Computed values

When the (101) surface of Mg4SnSb in P4/mmm (7.8 Å film) is calculated with DFT-PBEsol, the mean density of states in a window of roughly ±0.2 eV centred on EF is 0.244 states/eV per atom.